Calculated properties

We ran DFT-r2SCAN on an O atom (bonded to 2 In and 1 Zn; 3.49 Å from the defect) at an O vacancy (charge 0; the missing O was bonded to 2 In and 1 Ga; nearest metals Zn at 1.5 Å, Ga at 1.8 Å, In at 2.2 Å, In at 2.4 Å and In at 3.7 Å) in amorphous oxide with a metal composition of In:Ga:Zn = 1:2:1 (remark: not checked against measurements; a learned potential made the glass; with the core hole its sign may differ) and found that its initial-state O 1s binding-energy shift (relative to its element's mean in the defect-free film) is -0.35 eV and its initial-state O 1s binding-energy shift (relative to the same atom without the defect) is 0.24 eV.

When an O atom (bonded to 2 Ga and 2 Zn; 2.90 Å from the defect) at an O vacancy holding one H (charge -1; as H on metal; the missing O was bonded to 1 Ga and 2 Zn; nearest metals Zn at 1.6 Å, Ga at 1.6 Å, Zn at 2.6 Å, Zn at 2.7 Å and Zn at 3.4 Å) in amorphous oxide with a metal composition of In:Ga:Zn = 2:1:1 is calculated with DFT-r2SCAN (remark: not checked against measurements; a learned potential made the glass; it may ionize in a larger cell; metals trap two of the electrons, and in HSE06 such forms are almost never as stable as charge +1; without the cell's charged background, about 0.2 eV higher per unit of positive charge; with the core hole its sign may differ), the initial-state O 1s binding-energy shift (relative to its element's mean in the defect-free film) is 0.73 eV and the initial-state O 1s binding-energy shift (relative to the same atom without the defect) is -0.23 eV.

When an O atom (neighbours Ga at 1.81 Å (which has 4 O), In at 2.08 Å (5 O), In at 2.15 Å (6 O); 2.93 Å from the defect) at an O vacancy holding one H (charge -1; as H on metal; the missing O was bonded to 1 In, 2 Ga and 1 Zn; nearest metals Zn at 2.1 Å, In at 2.2 Å, Ga at 2.2 Å, Ga at 2.8 Å and Zn at 3.1 Å) in amorphous In-Ga-Zn oxide (In:Ga:Zn = 1:4:1) is calculated with DFT-r2SCAN (remark: not checked against measurements; a learned potential made the glass; it may ionize in a larger cell; metals trap two of the electrons, and in HSE06 such forms are almost never as stable as charge +1; without the cell's charged background, about 0.2 eV higher per unit of positive charge; with the core hole its sign may differ), the initial-state O 1s binding-energy shift (relative to its element's mean in the defect-free film) is -0.74 eV and the initial-state O 1s binding-energy shift (relative to the same atom without the defect) is -0.81 eV.

When an O vacancy holding one H (charge -1; with two electrons trapped on metals) in amorphous In-Ga-Zn oxide (In:Ga:Zn = 1:1:2) is calculated with DFT-r2SCAN (remark: not checked against measurements; a learned potential made the glass; without the cell's charged background, about 0.2 eV higher per unit of positive charge; with the core hole its sign may differ; most sites may ionize in a larger cell; some sites include a lasting rearrangement of the glass; most sites are probably less stable than at charge +1), the initial-state O 1s binding-energy shift (averaged over the O within 4 Å of the defect, relative to the same atoms without it, mean over 29 sites) is -0.06 eV, the initial-state O 1s binding-energy shift (averaged over the O within 4 Å of the defect, relative to the same atoms without it, lowest of 29 sites) is -0.22 eV and the initial-state O 1s binding-energy shift (averaged over the O within 4 Å of the defect, relative to the same atoms without it, highest of 29 sites) is 0.18 eV.

We ran DFT-r2SCAN on an O atom (bonded to 2 In and 2 Zn; 3.04 Å from the defect) at an O vacancy holding one H (charge -1; as H on metal; the missing O was bonded to 2 In and 2 Zn; nearest metals Zn at 1.8 Å, Zn at 2.0 Å, In at 2.1 Å, In at 2.6 Å and Zn at 3.8 Å) in amorphous InGaZnO4 (remark: not checked against measurements; a learned potential made the glass; it may ionize in a larger cell; metals trap two of the electrons, and in HSE06 such forms are almost never as stable as charge +1; without the cell's charged background, about 0.2 eV higher per unit of positive charge; with the core hole its sign may differ) and found that its initial-state O 1s binding-energy shift (relative to its element's mean in the defect-free film) is -0.16 eV and its initial-state O 1s binding-energy shift (relative to the same atom without the defect) is 0.22 eV.

When an O atom (of a hydroxyl; neighbours In at 2.32 Å (which has 6 O), In at 2.32 Å (5 O), In at 2.38 Å (5 O); H at 0.977 Å; 0.98 Å from the defect) at an O vacancy holding two H (charge +2; as one H on metal and a hydroxyl; the missing O was bonded to 4 In; nearest metals In at 2.1 Å, In at 2.1 Å, In at 2.4 Å, In at 2.6 Å and In at 3.5 Å) in In2O3 (amorphous) is calculated with DFT-r2SCAN (remark: not checked against measurements; a learned potential made the glass; without the cell's charged background, about 0.2 eV higher per unit of positive charge; with the core hole its sign may differ), the initial-state O 1s binding-energy shift (relative to its element's mean in the defect-free film) is 1.60 eV and the initial-state O 1s binding-energy shift (relative to the same atom without the defect) is 1.72 eV.

We ran DFT-r2SCAN on an O atom (bonded to 2 Ga and 1 Zn; 3.57 Å from the defect) at interstitial H (charge +1; as a hydroxyl; nearest metals Ga at 2.3 Å, Ga at 2.4 Å, Ga at 2.6 Å, Ga at 3.3 Å and Ga at 3.3 Å) in Ga-Zn-O in the amorphous phase (Ga:Zn at. ratio 2:1) (remark: not checked against measurements; a learned potential made the glass; without the cell's charged background, about 0.2 eV higher per unit of positive charge; with the core hole its sign may differ) and found that its initial-state O 1s binding-energy shift (relative to its element's mean in the defect-free film) is -0.10 eV and its initial-state O 1s binding-energy shift (relative to the same atom without the defect) is -0.12 eV.

When an O atom (bonded to 1 Ga and 3 Zn; 3.07 Å from the defect) at an O vacancy holding one H (charge -1; as H on metal; the missing O was bonded to 1 In, 1 Ga and 1 Zn; nearest metals Zn at 1.5 Å, In at 2.1 Å, Ga at 2.5 Å, Zn at 3.3 Å and Zn at 3.4 Å) in amorphous oxide with a metal composition of In:Ga:Zn = 5:1:3 is calculated with DFT-r2SCAN (remark: not checked against measurements; a learned potential made the glass; it may ionize in a larger cell; metals trap two of the electrons, and in HSE06 such forms are almost never as stable as charge +1; without the cell's charged background, about 0.2 eV higher per unit of positive charge; with the core hole its sign may differ), the initial-state O 1s binding-energy shift (relative to its element's mean in the defect-free film) is 0.38 eV and the initial-state O 1s binding-energy shift (relative to the same atom without the defect) is 0.04 eV.

We ran DFT-r2SCAN on an O atom (bonded to 1 In and 3 Zn; 3.62 Å from the defect) at an O vacancy (charge +2; the missing O was bonded to 3 In and 1 Zn; nearest metals In at 2.0 Å, Zn at 2.3 Å, In at 2.4 Å, In at 2.7 Å and In at 3.5 Å) in amorphous In-Zn oxide (In:Zn = 1:3) (remark: not checked against measurements; a learned potential made the glass; includes a lasting rearrangement of the glass; without the cell's charged background, about 0.2 eV higher per unit of positive charge; with the core hole its sign may differ) and found that its initial-state O 1s binding-energy shift (relative to its element's mean in the defect-free film) is -0.12 eV and its initial-state O 1s binding-energy shift (relative to the same atom without the defect) is 0.08 eV.

When an O atom (bonded to 3 Ga; 3.01 Å from the defect) at interstitial H (charge -1; as a hydroxyl; nearest metals Ga at 2.4 Å, Ga at 2.6 Å, Zn at 2.7 Å, Ga at 3.0 Å and Ga at 3.2 Å) in amorphous Ga-Zn oxide (Ga:Zn = 5:1) is calculated with DFT-r2SCAN (remark: not checked against measurements; a learned potential made the glass; metals trap two of the electrons; includes a lasting rearrangement of the glass; without the cell's charged background, about 0.2 eV higher per unit of positive charge; with the core hole its sign may differ), the initial-state O 1s binding-energy shift (relative to its element's mean in the defect-free film) is 0.50 eV and the initial-state O 1s binding-energy shift (relative to the same atom without the defect) is -0.06 eV.

When an O atom (neighbours Zn at 2.09 Å (which has 4 O), In at 2.22 Å (5 O), In at 2.23 Å (5 O), In at 2.34 Å (7 O)) in amorphous In-Ga-Zn oxide (In:Ga:Zn = 2:1:2) (defect-free, quenched sample 5) is calculated with DFT-r2SCAN (remark: not checked against measurements; a learned potential made the glass), the initial-state O 1s binding-energy shift (relative to its element's mean in the defect-free film) is 0.27 eV.

We ran DFT-r2SCAN on an O atom (bonded to 2 In and 1 Zn; to 2 In and 2 Zn without the defect; 3.10 Å from the defect) at interstitial H (charge +1; as a hydroxyl; nearest metals Zn at 2.5 Å, Zn at 2.5 Å, Zn at 2.6 Å, In at 2.7 Å and In at 3.2 Å) in amorphous oxide with a metal composition of In:Ga:Zn = 2:1:3 (remark: not checked against measurements; a learned potential made the glass; includes a lasting rearrangement of the glass; without the cell's charged background, about 0.2 eV higher per unit of positive charge; with the core hole its sign may differ) and found that its initial-state O 1s binding-energy shift (relative to its element's mean in the defect-free film) is -0.45 eV and its initial-state O 1s binding-energy shift (relative to the same atom without the defect) is -0.29 eV.